a-InGaZnO4 (cooling rate 3 K/ps), O atom (bonded to 1 In, 2 Ga and 1 Zn; 2.73 Å from the defect) at an O vacancy (charge +2; the missing O was bonded to 2 Ga and 1 Zn; nearest metals Ga at 1.9 Å, Ga at 2.0 Å, Zn at 2.7 Å, Zn at 2.8 Å and Zn at 3.2 Å)
functional: DFT (r2SCAN)
remark: not checked against measurements; a learned potential made the glass; without the cell's charged background, about 0.2 eV higher per unit of positive charge; with the core hole its sign may differ
O 1s binding energy shift without final-state effects, relative to the O average in the defect-free film: 0.54 eV
O 1s binding energy shift without final-state effects, relative to the same atom in the absence of the defect: 0.55 eV